Calculated properties

Within WC, La4B2N5 (space group C2/m) (+1.6% uniaxial strain along [100], other dimensions held) is found to have a density of states within about 0.4 eV of the Fermi level of 0.145 states/eV per atom.

HfZrTiN<sub>3</sub> (space group P3m1) was studied in r²SCAN, where its density of states within about 0.4 eV of the Fermi level equals 0.327 states/eV per atom.

Within vdW-DF, Nb3WPd4Si4 (space group Pm) is found to have a density of states within about 0.4 eV of the Fermi level of 0.527 states/eV per atom.

Within DFT-LDA, Cs4V2S5 (space group Cm) (remark: doubtful) is found to have a density of states within about 0.4 eV of the Fermi level of 0.384 states/eV per atom and a spin polarisation near the Fermi level of 85.30 %.

Within RPBE, Ni2Zn3Si (space group Fd-3m) (remark: doubtful) is found to have a density of states within about 0.4 eV of the Fermi level of 0.318 states/eV per atom.

HfSi (space group Cmmm) (initial space group Cmmm) was studied in GGA-PBEsol, where its density of states within about 0.4 eV of the Fermi level equals 0.496 states/eV per atom.

When CoPd (phase not stated) is measured, the ordered moment is 1.97 μB (for Co, neutron diffraction). Within GGA-PBEsol, CoPd (space group P4/mmm) (spins ferromagnetic) is found to have a density of states within about 0.4 eV of the Fermi level of 1.296 states/eV per atom, a spin polarisation near the Fermi level of -74.40 % and a largest spin moment on one atom of 1.909 μB.

Within GGA-PBE, Zr<sub>2</sub>TiN<sub>3</sub> (space group P2/m) is found to have a density of states within about 0.4 eV of the Fermi level of 0.388 states/eV per atom.

CoPtPdMn (space group Pmmm) was studied in r²SCAN, where its density of states within about 0.4 eV of the Fermi level equals 0.620 states/eV per atom and its largest spin moment on one atom equals 3.950 μB.

W<sub>2</sub>MoReS<sub>8</sub> (space group Pmm2) (under uniaxial strain of +0.75% in the [100] direction) was studied in PBE+D3(BJ), where its density of states within about 0.4 eV of the Fermi level equals 0.237 states/eV per atom, its energy relative to the unstrained cell equals 0.574 meV/atom and its uniaxial stress, positive in tension equals 1.358 GPa.

La2Ag3Cu3Al4 (space group Amm2) (+1.6% uniaxial strain along [010]) was studied in r²SCAN, where its density of states within about 0.4 eV of the Fermi level equals 0.424 states/eV per atom, its energy relative to the unstrained cell equals 1.629 meV/atom and its uniaxial stress, positive in tension equals 1.675 GPa.

Within WC, ordered Hf<sub>0.5</sub>Zr<sub>1.5</sub>CrN<sub>3</sub> (space group P-3m1) (in the unit cell of HfZr<sub>3</sub>Mo<sub>2</sub>N<sub>6</sub>) (remark: doubtful) is found to have a density of states within about 0.4 eV of the Fermi level of 0.743 states/eV per atom.

Within GGA-PBE, Ni (space group Fm-3m) (ferromagnetically ordered) (remark: doubtful: the average over energy may be far from the value at the Fermi level itself, and can even change the other way) is found to have a density of states within about 0.4 eV of the Fermi level of 1.550 states/eV per atom and a spin polarisation near the Fermi level of -68.44 %.

Within GGA-PBE, Ti3VNi2Al6 (space group P2/m) is found to have a density of states within about 0.4 eV of the Fermi level of 0.678 states/eV per atom.

Experimentally, unstrained CuMnSb (cubic, F-43m) has an ordered moment of 3.9 μB (for Mn, 4.2 K). Within GGA-PBEsol, CuMnSb (space group I-4m2) (uniaxial [100] strain of -4.5%, laterally clamped) is found to have a density of states within about 0.4 eV of the Fermi level of 0.435 states/eV per atom, a largest spin moment on one atom of 3.735 μB, an energy relative to the unstrained cell of 17.91 meV/atom and a uniaxial stress, positive in tension of -7.043 GPa.

Ta4WVC6 (space group P3m1) (-3.6% biaxial strain in the (0001) plane, other dimensions held) was studied in rev-vdW-DF2, where its density of states within about 0.4 eV of the Fermi level equals 0.342 states/eV per atom, its energy relative to the unstrained cell equals 71.96 meV/atom and its mean in-plane stress, positive in tension equals -33.73 GPa.

Within r2SCAN+rVV10, In2Hf2O5Se2 (space group I4/mmm) (at 4 GPa) is found to have a density of states within about 0.4 eV of the Fermi level of 0.228 states/eV per atom.

HfZr<sub>2</sub>Ta<sub>3</sub>N<sub>6</sub> (space group Pmm2) ((010)-plane biaxial strain: +0.5%) was studied in r2SCAN+SOC, where its density of states within about 0.4 eV of the Fermi level equals 0.351 states/eV per atom.

Within r²SCAN, Sn4S3Se2Te3 (space group Pm) is found to have a density of states within about 0.4 eV of the Fermi level of 0.226 states/eV per atom.

Within GGA-PBE, Hf<sub>2</sub>PtNiSi<sub>2</sub> (space group P2<sub>1</sub>/m) (in the unit cell of Ti<sub>2</sub>PtNiSi<sub>2</sub>) is found to have a density of states within about 0.4 eV of the Fermi level of 0.310 states/eV per atom.

As measured, unstrained MnB2 (P6/mmm) has an ordered moment of 2.6 μB (for Mn, 77 K). MnB<sub>2</sub> (space group P6/mmm) ((0001)-plane biaxial strain: +0.8%) was studied in GGA-PBEsol, where its density of states within about 0.4 eV of the Fermi level equals 0.256 states/eV per atom, its largest spin moment on one atom equals 2.130 μB, its energy relative to the unstrained cell equals 1.875 meV/atom and its mean in-plane stress, positive in tension equals 5.181 GPa.

Within vdW-DF-cx, CoInNi (space group P3m1) is found to have a density of states within about 0.4 eV of the Fermi level of 1.256 states/eV per atom and a largest spin moment on one atom of 1.496 μB.

TaSi<sub>5</sub>C<sub>6</sub> (space group P31m) was studied in DFT-LDA (remark: doubtful), where its density of states within about 0.4 eV of the Fermi level equals 0.254 states/eV per atom.

Within GGA-PBE, ZrTi<sub>6</sub>N<sub>7</sub> (space group R-3m) (under uniaxial strain of +0.75% in the [1-100] direction) is found to have a density of states within about 0.4 eV of the Fermi level of 0.421 states/eV per atom, an energy relative to the unstrained cell of 0.658 meV/atom and a uniaxial stress, positive in tension of 2.965 GPa.